Calculated properties

Formula & System & Method & Remark & Result \\
\hline
the reaction CH3OH* → CH3O* + H* on Mo(110) precovered with 10.7 O per nm² & 1.12 nm² cell & harmonic transition-state theory on rev-vdW-DF2 & this method missed its lab check on clean surfaces' barriers; the layer has a lower arrangement that the search missed & log10 of the forward rate constant in s⁻¹ at 200 °C 7.5; log10 of the forward rate constant in s⁻¹ at 300 °C 8.4; log10 of the forward rate constant in s⁻¹ at 400 °C 9.0 \\
Ir(CH2CHCH2)* → Ir(CH2CHCH)* + H* on Ir(100) & - & harmonic transition-state theory on optB88-vdW//rev-vdW-DF2 & the same calculation in rev-vdW-DF2 missed its lab check on barriers & log10 of the forward rate constant in s⁻¹ at 200 °C 9.7; log10 of the forward rate constant in s⁻¹ at 300 °C 10.3; log10 of the forward rate constant in s⁻¹ at 400 °C 10.7; log10 of the reverse rate constant in s⁻¹ at 300 °C, per site at unit coverages 7.7 \\
the reaction AlHI2* → AlI2* + H* on Al-terminated Ni2Al3(10-11) & - & harmonic transition-state theory on r2SCAN+rVV10//rev-vdW-DF2 & the same calculation in rev-vdW-DF2 missed its lab check on barriers & log10 of the forward rate constant in s⁻¹ at 200 °C 6.4; log10 of the forward rate constant in s⁻¹ at 300 °C 7.5; log10 of the forward rate constant in s⁻¹ at 400 °C 8.3; log10 of the reverse rate constant in s⁻¹ at 300 °C, per site at unit coverages 9.6; log₁₀ of the surface reaction probability per collision from the gas phase at 300 °C 0.0 \\
loss of one H atom from adsorbed CHNH2 to the Al/Ru-terminated RuAl(110) surface, leaving CNH2* and H* & - & harmonic transition-state theory on RPBE//rev-vdW-DF2 & - & log10 of the forward rate constant in s⁻¹ at 200 °C 10.6; log10 of the forward rate constant in s⁻¹ at 300 °C 11.1; log10 of the forward rate constant in s⁻¹ at 400 °C 11.4; log10 of the reverse rate constant in s⁻¹ at 300 °C, per site at unit coverages 2.0 \\